Simulation summary

monoclinic Ag5In4Sn in Cm
functional: PBEsol+D3
theoretical electronic band gap: 0.00 eV

monoclinic Zr3TiO6Te2 in Pm
functional: PET-OMat-S (machine-learned potential)
cell volume per atom: 17.1 Å^3/atom

hexagonal CeZn5 in P6/mmm, ε_biax = +2.4% in the (11-20) plane
functional: PBEsol
maximum atom-resolved spin moment: 0.513 μ_B
strain energy: 7.727 meV/atom
mean in-plane stress σ∥ (positive = tensile): 3.297 GPa

ZrSi2O6 in C222
functional: HSE06@PBE
theoretical minimum direct band gap: 7.017 eV